* clean (110) surface of tungsten, surface W atom (bonded to H and 10 W, and to Si of the adsorbate; level with the adsorbate-free surface's top heavy atom; one of 3 alike) beside intact adsorbed SiH4, θ = 0.88 nm⁻²: r2SCAN+rVV10 (remark: partly dissociated, with a bond stretched by over 18%; at best metastable, as a reacted form is lower) r(W-H) 1.81 Å, lower end of the W–W bond-length range 2.72 Å, longest W–W bond length 3.23 Å, bond length between surface W and adsorbate Si 2.51 Å